Calculated properties

1. a-HfO2 slab with 6.7 surface OH per nm², GaCl3 adsorbed on a full inhibitor layer of aniline (bound by aniline + OH* → C6H6N* + H2O; 4.2 per nm²), less one molecule per cell,, in-plane cell area 1.19 nm², pressure of the gas 10 Pa: transition-state theory on rev-vdW-DF2//r2SCAN+rVV10 (remark: not checked against measurements; one patch of a glass that a learned potential made; with estimated vibrations) log10 of the equilibrium fractional coverage by the intact molecule, ignoring reactions (250 °C) -4.0
2. bare TiN(100) slab, reaction [C6H5O3P]H* + MoCl5 → [C6H5O3P]MoCl4* + HCl at a full inhibitor layer of phenylphosphonic acid (bound by PhPO3H2 → PC6H6O3* + ½ H2; 4.5 per nm²), less one molecule per cell,, cell footprint 1.78 nm²: r2SCAN+rVV10 (remark: an unconfirmed saddle) Bader charge of the reacting O atom at the transition state -1.49 e, Bader charge of the reacting H atom at the transition state 0.37 e, Bader charge of the reacting Mo atom at the transition state 1.96 e, Bader charge of the reacting Cl atom at the transition state -0.31 e
3. methylated amorphous SiO2 (a model of SiOCH), with 2.8 Si-CH3 and 1.4 OH per nm², reaction O-H* + Mn(iPr-amd)2 → O-Mn(iPr-amd)* + HiPr-amd (Mn(iPr-amd)2 = bis(N,N'-diisopropylacetamidinato)manganese) at a full inhibitor layer of (dimethylamino)trimethylsilane (bound by SiMe3(NMe2) + H* → SiC3H9* + C2H7N; 0.7 per nm²), 1.45 nm² cell: ωB97M-V//r2SCAN+rVV10 (remark: not checked against measurements; from a constrained structure, not a true saddle; one patch of a glass that a learned potential made; the slab may have a lower form) transition-state energy (relative to the separated reactants) -0.88 eV, activation barrier (from the adsorbed state) 0.25 eV
4. clean W(110), Hf(NO3)4 adsorbed on a full inhibitor layer of butanethiol (bound by BuSH → C4H9S* + ½ H2; 6.1 per nm²), cell footprint 1.48 nm²: r2SCAN+rVV10 (remark: the adsorbed precursor is ionized, so this holds only at about one per cell) shortest distance from the molecule's O to an inhibitor's H 2.54 Å, height of the precursor's Hf above the undisturbed layer's top heavy atom 3.8 Å, net Bader charge of the adsorbed molecule -0.43 e